formula; symmetry; case; method; remark; WF [eV]
rock salt InN; -; (110) slab, 10.0 Å thick film; LDA; -; 4.84
orthorhombic Ir1 Mg1 Mn2; Ama2; (100) slab, 6.7 Å thick film; PBE; not the ground state; 4.17
hexagonal Hf1 S1 Te1; P63mc; two-dimensional structure, thickness of 4 layers; PBE+D3(BJ); -; 5.26
monoclinic Al1 Ga1 N6 Sc4; C2/m; (010) slab, 4.6 Å thick film; vdW-DF-cx; -; 2.85